Within ωB97M-V/SMD//B3LYP-D4 with 12 explicit outer waters plus a DLPNO-CCSD(T) correction found without them, the aqueous equilibrium [Hg(H2O)6]²⁺ + NO3⁻ ⇌ [Hg(NO3)(H2O)5]⁺ + H2O (ligand, in any protonation state: nitrate) (remark: the same calculation in ωB97M-V/SMD missed its lab check; the method's mean absolute error on like measurements is 2.3 log units) is found to have a log10 of the binding constant at 25 °C of 2.9. the reaction of [Zn(H₂O)₆]²⁺ with C₂H₈N₂ in water to give [Zn(C₂H₈N₂)(H₂O)₄]²⁺ and 2 H₂O (ligand, in any protonation state: ethylenediamine) was studied in ωB97M-V/C-PCM//B3LYP-D4 with no outer waters (remark: the same calculation in ωB97M-V/SMD missed its lab check), where its log10 of the binding constant at 25 °C equals 13.8. the conversion of aqueous [Ni(H₂O)₆]²⁺ to [Ni(CN)(H₂O)₅]⁺ by uptake of CN⁻ and loss of H₂O (ligand, in any protonation state: cyanide) was studied in r²SCAN-D4/SMD//B3LYP-D4 with 12 explicit outer waters (remark: the same calculation in ωB97M-V/SMD missed its lab check; the method's mean absolute error on like measurements is 1.9 log units), where its log10 of the binding constant at 25 °C equals 11.3. the aqueous equilibrium [Fe(H2O)6]³⁺ + C2H2N3⁻ ⇌ [Fe(C2H3N3)(OH)(H2O)4]²⁺ + H2O (ligand, in any protonation state: 1,2,4-triazole) was studied in PBE0-D3(BJ)/SMD//B3LYP-D4 with no outer waters (remark: the same calculation in ωB97M-V/SMD missed its lab check; the method's mean absolute error on like measurements is 8.8 log units), where its log10 of the binding constant at 25 °C equals 24.4. Within PBE0-D3(BJ)/SMD//B3LYP-D4 with no outer waters, the aqueous-phase ligand substitution [Hg(H₂O)₆]²⁺ + C₆H₄N₃⁻ → [Hg(C₆H₅N₃)(OH)(H₂O)₂]⁺ + 3 H₂O (ligand, in any protonation state: benzotriazole) (remark: the same calculation in ωB97M-V/SMD missed its lab check; the method's mean absolute error on like measurements is 8.8 log units) is found to have a log10 of the binding constant at 25 °C of 20.7. the aqueous equilibrium [Ga(H2O)6]³⁺ + CH3S⁻ ⇌ [Ga(CH3S)(H2O)5]²⁺ + H2O (ligand, in any protonation state: methanethiolate) was studied in r²SCAN-D4/SMD//B3LYP-D4 with 12 explicit outer waters (remark: the same calculation in ωB97M-V/SMD missed its lab check; the method's mean absolute error on like measurements is 1.9 log units; a structure keeps a stray imaginary mode), where its log10 of the binding constant at 25 °C equals 6.2. the aqueous-phase complex formation equilibrium [Al(H₂O)₆]³⁺ + C₃H₆NO₂⁻ ⇄ [Al(C₃H₇NO₂)(OH)(H₂O)₄]²⁺ + H₂O (ligand, in any protonation state: β-alaninate) was studied in r²SCAN-D4/SMD//B3LYP-D4 with no outer waters (remark: the same calculation in ωB97M-V/SMD missed its lab check; the method's mean absolute error on like measurements is 8.8 log units), where its log10 of the binding constant at 25 °C equals 22.8. Within ωB97M-V/SMD//B3LYP-D4 with no outer waters, the reaction [Ru(NH₃)(H₂O)₅]³⁺ + NH₃ ⇌ [Ru(NH₃)₂(H₂O)₄]³⁺ + H₂O in aqueous solution (remark: this method missed its lab check; the method's mean absolute error on like measurements is 8.1 log units) is found to have a log10 of the binding constant at 25 °C of 11.5 and a standard Gibbs energy of reaction at 25 °C of -65.6 kJ/mol. Within r²SCAN-D4/SMD//B3LYP-D4 with 12 explicit outer waters, the aqueous equilibrium [Ru(H2O)6]³⁺ + C3H3N2⁻ ⇌ [Ru(C3H4N2)(OH)(H2O)4]²⁺ + H2O (ligand, in any protonation state: pyrazole) (remark: the same calculation in ωB97M-V/SMD missed its lab check; the method's mean absolute error on like measurements is 1.9 log units) is found to have a log10 of the binding constant at 25 °C of 18.6. Within ωB97M-V/C-PCM//B3LYP-D4 with no outer waters, the aqueous equilibrium [Ga(NH3)(H2O)5]³⁺ + NH3 ⇌ [Ga(NH3)2(H2O)4]³⁺ + H2O (remark: the same calculation in ωB97M-V/SMD missed its lab check) is found to have a log10 of the binding constant at 25 °C of 9.4. the aqueous-phase complex formation step [GaF₂(H₂O)₄]⁺ + F⁻ ⇄ [GaF₃(H₂O)₃] + H₂O was studied in LC-ωPBE-D3(BJ)/SMD//B3LYP-D4 with no outer waters (remark: the same calculation in ωB97M-V/SMD missed its lab check; the method's mean absolute error on like measurements is 8.8 log units), where its log10 of the binding constant at 25 °C equals 16.7. Within PBE0-D3(BJ)/SMD//B3LYP-D4 with 12 explicit outer waters, the aqueous complexation of [Ba(H₂O)₉]²⁺ by C₆H₅O₇³⁻ yielding [Ba(C₆H₅O₇)(H₂O)₅]⁻ plus 4 H₂O (ligand, in any protonation state: citrate) (remark: the same calculation in ωB97M-V/SMD missed its lab check; the method's mean absolute error on like measurements is 2.2 log units) is found to have a log10 of the binding constant at 25 °C of 5.7.